PBEsol run on Rh2Mg, (10-10)-oriented film, with a thickness of about 13 Å finished: work function φ = 4.14 eV
PBEsol+DMFT run on PdTlF3 in #221, indium-for-thallium substitution (In_Tl), substitution level 1/8 finished: largest screened d-shell local moment in the paramagnetic phase = 1.821 μB, max. d-shell μ_inst = 1.866 μB
r²SCAN run on NaRuPb2O6 in P21/c, (001) surface, 4.0 Å film finished: highest spin moment of any atom = 0.490 μB
mBEEF run on CdMgSSe(010) surface in #6, t_film = 14.6 Å finished: theoretical Eg^dir = 2.747 eV
r2SCAN+D4 run on Zn2Hg2S3Te(11-20) surface in #156, t_film = 8.1 Å finished: ionization energy = 5.55 eV
r²SCAN run on Al3CoMn2 in #123, cadmium-for-aluminum substitution (Cd_Al) (12-fold site), substitution level 1/12 (remark: doubtful) finished: N(E) within ~0.4 eV of EF = 0.452 states/eV per atom, degree of spin polarisation around EF = -31.16 %, M_tot per cell = 21.71 μB, highest spin moment of any atom = 3.135 μB
r²SCAN run on CoNbTaSi2 in #44 finished: ρ_calc = 9.280 g/cm^3, average distance from each atom to its closest neighbor = 2.399 Å, mean separation ⟨d⟩ between niobium and its 15 closest neighbors = 2.901 Å, mean separation ⟨d⟩ between tantalum and its 15 closest neighbors = 2.901 Å
HSE06+D3 run on AlSCl in #156, isolated sheet, thickness 1 layer (remark: doubtful) finished: CBM depth below vacuum = 4.01 eV
HSE06 run on CsKLiSb in P21/m finished: average volume per atom = 39.1 Å^3/atom
r²SCAN run on Ni2Al in Pnma finished: N(E) within ~0.4 eV of EF = 0.598 states/eV per atom
r²SCAN run on VWMo2Si8 in Cmm2, (010) surface, 3.9 Å film finished: work function φ = 4.46 eV
r²SCAN run on alpha-Li2O(311) surface, t_film = 9.7 Å finished: surface formation energy = 1.68 J/m²